HSE06 run on Li2RaSe4Sn in I-42m, No. 121, (100) facet, 10.7 Å thin film finished: VBM depth below vacuum = 6.52 eV
r2SCAN+SOC run on IrNb6W in Amm2, No. 38, neutral tungsten on the iridium site, 32-atom supercell, elemental reference states (remark: doubtful: it includes the strain energy of another functional's geometry) finished: formation energy E_f = 1.71 eV
HSE06 run on hexagonal B2V, sodium replacing vanadium, on 1 of 8 sublattice sites finished: mean density of states in a window of roughly ±0.4 eV centred on E_F = 0.235 states/eV per atom
r²SCAN run on orthorhombic Cu2S4SiZn, gold replacing copper, 25% Au substitution finished: cell parameter a = 7.378 Å, unit-cell parameter b = 6.524 Å, unit-cell edge length c = 6.177 Å, average nearest-neighbor distance at the 4-coordinate dopant site = 2.574 Å, volume change per atom = 3.697 %
AM05 run on SrMg2InSn in I4mm, (100) surface, 9.3 Å film (remark: doubtful) finished: mean density of states in a window of roughly ±0.2 eV centred on E_F = 0.354 states/eV per atom
TPSSh run on ordered In0.5Ga0.5S0.5Te0.5 in P-6m2, No. 187, antimony replacing tellurium, on 1 of 8 sublattice sites finished: calculated gap between the highest occupied and lowest unoccupied levels = 0.000 eV
PET-OMat-S (machine-learned potential) run on Y6CoSb2 in P-62m finished: Voigt–Reuss–Hill shear modulus = 30.94 GPa, polycrystalline Young's modulus (Hill) = 78.87 GPa, c11 = 97.36 GPa, c12 = 45.57 GPa, c13 = 39.81 GPa, c33 = 82.88 GPa
PBEsol run on DyS in Fm-3m, No. 225, (110) facet, 3.9 Å thin film (remark: not the ground state) finished: surface energy per unit area = 1.13 J/m²
r²SCAN run on N6Ta3Y in P21/m, No. 11, phosphorus replacing nitrogen (site 1 of 6), 4.17% P substitution finished: cell parameter a = 8.758 Å, unit-cell parameter b = 3.188 Å, unit-cell edge length c = 8.847 Å, average nearest-neighbor distance at the 5-coordinate dopant site = 2.598 Å, volume change per atom = 3.429 %
LDA run on ZrTiSe2Te2 in Pm, sheet, 1 layer (remark: doubtful: it includes the strain energy of another functional's geometry) finished: formation energy = -0.96 eV atom⁻¹
HISS run on Rh4Ta in I4/mmm, No. 139 finished: calculated electronic band gap = 0.00 eV
r2SCAN+SOC run on Te in Pm-3m, (001) surface, 13.0 Å film (remark: doubtful) finished: work function = 4.84 eV [measured: Te (hexagonal, P3121): work function = 4.95 eV]
BEEF-vdW run on FeO6Sc2Sr in R-3, No. 148, cobalt replacing iron, on 1 of 4 sublattice sites finished: mean density of states in a window of roughly ±0.4 eV centred on E_F = 0.303 states/eV per atom, DOS spin polarization near E_F = -66.52 %, total spin magnetic moment of the cell = 7 μ_B, largest local spin magnetic moment μ_spin = 1.963 μ_B
r²SCAN run on Cs2K2Sb2Zn in R-3m, No. 166, arsenic replacing antimony, on 1 of 8 sublattice sites finished: cell parameter a = 6.324 Å, unit-cell edge length c = 28.34 Å, mean separation between the doped site and its nearest neighbour (NN) = 2.287 Å, volume change per atom = -1.672 %
HSE06 run on Co5Fe7Ni2 in P4/mmm, No. 123 finished: mean density of states in a window of roughly ±0.4 eV centred on E_F = 0.170 states/eV per atom, DOS spin polarization near E_F = 32.79 %, largest local spin magnetic moment μ_spin = 3.371 μ_B
SevenNet-l3i5 (machine-learned potential) run on Hf3N4Zr2 in C2/m, No. 12, (110) facet, 9.0 Å thin film finished: surface energy per unit area = 1.82 J/m²
r²SCAN run on L12 Ir3Nb, lithium replacing niobium, on 1 of 8 sublattice sites finished: cell parameter a = 3.887 Å, average nearest-neighbor distance at the 12-coordinate dopant site = 2.748 Å, volume change per atom = -0.931 %
r²SCAN run on GaIr2Y5 in Fmmm, No. 69, mercury replacing gallium, on 1 of 4 sublattice sites finished: mean density of states in a window of roughly ±0.4 eV centred on E_F = 0.866 states/eV per atom
r2SCAN+SOC run on Y2Au2Si3 in P21/m, neutral Au-on-Si antisite (3-fold site), 28-atom cell finished: mean density of states in a window of roughly ±0.4 eV centred on E_F = 0.266 states/eV per atom
HSE06 run on AgCaPdSi2 in I-4m2, No. 119, (100) facet, 8.4 Å thin film (remark: doubtful) finished: mean density of states in a window of roughly ±0.2 eV centred on E_F = 0.369 states/eV per atom
HSE12s run on Al2HfTi2, slab model of the (100) surface, film thickness ~7 Å, plane indexed on the ordered lattice, In replacing the outermost Al atoms finished: work function = 4.04 eV
r²SCAN run on Ti3NbRu4 in P4/mmm, neutral B interstitial, 32-atom cell, from the pure elements (remark: doubtful) finished: formation energy E_f = 0.61 eV
PET-OMat-S (machine-learned potential) run on Al3Pt4Sc in R-3m, No. 166, neutral platinum on the scandium site, 32-atom supercell, elemental reference states finished: formation energy E_f = 1.99 eV
GAM run on BeHg4Te5, (010) film, about 9 Å thick (on the ordered crystal's own axes), with S for the outermost Te finished: EA = 4.63 eV